Calculated properties

Calculations on rhombohedral InGa₃AlP₅ [R3m] with rev-vdW-DF2 yield a volume of 21.9 Å³ per atom.